DFT results

We ran r²SCAN+D4 on Li₂PbGeS₄ [I-42m, no. 121] and found that its lattice constant a is 6.502 Å and its lattice constant c is 7.814 Å. Experiment gives it a = 6.522, c = 7.76 Å (tetragonal, 173 K).